Task: estimate the r2SCAN+rVV10 result for Y3Pd7Au2 [No. 65].
Answer: ΔE_f -0.89 eV per atom

Task: estimate the rev-vdW-DF2 result for HfSe4 [No. 11].
Answer: mean atomic volume 25.6 Å³ per atom

Task: estimate the r²SCAN result for LiPd2Be15 [No. 156].
Answer: mean atomic volume 8.9 Å³ per atom

Task: estimate the Boltzmann equation in PET-MAD, on a structure that the potential relaxed and DFT didn't result for MgHfSb2O8 [No. 71] (temperature: 300, grain: 20).
Answer: orientationally averaged lattice thermal conductivity κ_lat with grain-boundary scattering (d = 20 nm, T = 300 K, ML potential, BTE) 6.40 W/(m K)

Task: estimate the r2SCANh result for Sr2HfZrSe2S4 [No. 11].
Answer: calculated electronic band gap 1.46 eV

Q: What does r²SCAN give for the (210) Os2TiAl surface [No. 123]?
A: The WF is 4.41 eV.

Q: What does r2SCAN, static, by perturbation theory give for InPSe2S2 [No. 81]?
A: The largest static nonlinear optical coefficient d for parallel polarisations is 53.16 pm/V and the powder average of the second-order non-linear coefficient d at zero frequency is 38.91 pm/V.

Q: What does r2SCAN+rVV10 give for LiCaPtSb [No. 216]?
A: The mean atomic volume is 18.8 Å³ per atom.

Q: What does r2SCAN+rVV10 give for Sn3W4S11 [No. 143]?
A: The calculated electronic band gap is 1.33 eV.

Task: estimate the PBEsol result for LaTh3C2As2 [No. 166].
Answer: net spin moment 0.00 μB/atom

Q: What does MPB, on r2SCAN+rVV10 with the gap of HSE06 give for HfZrS6 [Pm]?
A: The short-wavelength limit of anomalous group-velocity dispersion in a waveguide is 723 nm.

Q: What does r2SCAN+rVV10 give for Cs3P7 [No. 146]?
A: The mean atomic volume is 34.6 Å³ per atom.

Task: estimate the r²SCAN result for Sr2Ru3O8 [No. 12].
Answer: mean atomic volume 13.8 Å³ per atom

Q: What does r²SCAN give for WC-type ZrS [No. 187]?
A: The mass per unit volume is 5.72 g/cc, the formation energy with respect to competing phases is -196 meV/atom, the crystal binding energy relative to isolated atoms is 6.18 eV per atom and the electronic density of states at the Fermi level N(E_F) is 0.07 per eV per atom.

Q: What does HSE06 give for CaScTa2O3N3 [No. 146]?
A: The net spin moment is 0.00 μB/atom.

Q: What does r²SCAN give for Zn2PdO3 [No. 115] (temperature: 300)?
A: The κ_L along the highest-κ direction at 300 K (r2SCAN, BTE) is 32.79 W/(m K), the average lattice thermal conductivity κ_L at 300 K without isotope scattering (Boltzmann transport equation, r2SCAN) is 30.35 W/(m K), the 4-phonon to total scattering rate ratio for heat-carrying modes (phonon BTE, r2SCAN, 300 K) is 10.7 %, the mean free path above which phonons carry half of the heat at 300 K (Boltzmann transport, r²SCAN) is 67.1 nm, the lattice thermal conductivity κ_a at 300 K from r2SCAN BTE calculations is 32.79 W/(m K) and the phonon thermal conductivity along b at 300 K from r²SCAN Boltzmann transport calculations is 32.79 W/(m K).

Q: What does Ziman's formula (on r2SCAN's electron-phonon coupling, with PBEsol's spin-orbit correction) give for RbLiScIn3Te6 [No. 160] (spin-orbit: if heavy)?
A: The r2SCAN phonon-limited temperature coefficient of resistivity α at 300 K with any correction for spin-orbit coupling is 0.342 % per K.

Q: What does r2SCAN+U give for CaNi2(VO)2(PO4)4 [Pmc21]?
A: The B_0 is 88 GPa.

Task: estimate the HSE06 result for La9Bi7O16Se8 [Amm2].
Answer: bandgap calculated with spin–orbit coupling (SOC) 2.57 eV, mass per unit volume 7.66 g/cc and formation energy with respect to competing phases 3 meV/atom

Q: What does r2SCAN+rVV10 give for B2 YCu?
A: The second-largest principal plasma energy ħω_p as a fraction of the largest is 1, the integrated solar absorptance A_sol of an optically flat surface is 38 % and the light transmittance τ_v of a layer of thickness 10 nm under daylight illumination is 52 %.

In experiments on AgO (P21/c), the formation enthalpy is -12 kJ/mol.
Task: estimate the PBEsol result for AgO [No. 15].
Answer: ΔE_f -0.07 eV per atom

Task: estimate the r²SCAN result for Pb4Cu2Se5 [No. 164].
Answer: mass per unit volume 7.96 g/cc, formation energy with respect to competing phases 47 meV/atom and crystal binding energy relative to isolated atoms 3.37 eV per atom

Task: estimate the r2SCAN+D4 result for GeAsSe [Pnna].
Answer: ΔE_f -0.21 eV per atom

Task: estimate the r²SCAN result for YGe5 [No. 65].
Answer: mass per unit volume 6.14 g/cc, crystal binding energy relative to isolated atoms 4.07 eV per atom and electronic density of states at the Fermi level N(E_F) 0.412 per eV per atom

Q: What does HSE06 give for CuSbTe2 [No. 156]?
A: The calculated E_g (direct) is 0.88 eV.

Task: estimate the r²SCAN result for In2Sn2Bi [Cmcm].
Answer: ΔE_f 0.12 eV per atom

Q: What does DD-r2SCANH with spin-orbit coupling give for KAuH3 [No. 139]?
A: The calculated electronic band gap is 2.36 eV.

Task: estimate the r2SCAN+rVV10 result for CdIn2SnP4 [No. 82].
Answer: mean atomic volume 25.3 Å³ per atom

Q: What does r²SCAN give for Si3As4 [No. 11]?
A: The B_0 is 17 GPa.

Q: What does r²SCAN give for the (0001) In2S surface [No. 164]?
A: The surface energy σ is 0.23 J m-2.

Q: What does r2SCAN, intrinsic part, bands filled at 300 K give for Pt2InBi [No. 187]?
A: The intrinsic spin Hall conductivity calculated with r²SCAN is 200 ħ/e S/cm and the σ_SH (r2SCAN, spin ∥ spin current) is 89 ħ/e S/cm.

Q: What does r²SCAN give for half-Heusler NbCoGe?
A: The B_0 is 195 GPa.